Rb3NpSb2Te6 (space group No. 12) | r2SCAN+rVV10 | cell volume per atom 37.6 A^3/atom
La2Ru3Si5 (space group No. 128), Mössbauer signal from 99Ru nuclei | r2SCAN meta-GGA | ⟨δ⟩ relative to Ru metal -0.34 mm/s
La5AsTe4 (space group No. 139) | r2SCAN+rVV10 | electric field gradient (EFG) Vzz at arsenic nuclei -4.91 ×10²¹ V/m² | quadrupole asymmetry parameter for arsenic 0.00 | magnitude of e²qQ/h at the As site 36.9 MHz | position of the highest-frequency peak in the arsenic NQR spectrum 18.5 MHz
CaPd4Al6 (space group No. 187) | r2SCAN meta-GGA | electric field gradient (EFG) Vzz at calcium nuclei -1.53 ×10²¹ V/m² | quadrupole asymmetry parameter for calcium 0.00 | magnitude of e²qQ/h at the Ca site 1.51 MHz | position of the highest-frequency peak in the calcium NQR spectrum 0.324 MHz
CaNi2Si (space group No. 166) | r2SCAN meta-GGA | magnitude of e²qQ/h at the Ni site 18.2 MHz | position of the highest-frequency peak in the nickel NQR spectrum 9.10 MHz | electric field gradient (EFG) Vzz at silicon nuclei 6.08 ×10²¹ V/m² | quadrupole asymmetry parameter for silicon 0.00
Mn3O4F2 (space group C2/m) | r2SCAN+U | nearest-neighbour Mn–O distance 1.88 Å | nearest-neighbour Mn–F distance 1.94 Å
CuPuH2Cl8 (space group No. 2) | r2SCAN+rVV10 shifted to the HSE06 gap | refractive index at 589 nm in a direction 48° from the a axis 1.84 | refractive index at 589 nm in a direction 43° from the a axis 1.88 | refractive index at 589 nm for light polarized at 12° to b 2.01
BaCaCuAl (space group No. 160) | r2SCAN+rVV10 | quadrupole asymmetry parameter for copper 0.00 | magnitude of e²qQ/h at the Cu site 20.3 MHz | position of the highest-frequency peak in the copper NQR spectrum 10.2 MHz | electric field gradient (EFG) Vzz at aluminum nuclei 1.41 ×10²¹ V/m² | quadrupole asymmetry parameter for aluminum 0.00 | magnitude of e²qQ/h at the Al site 5.00 MHz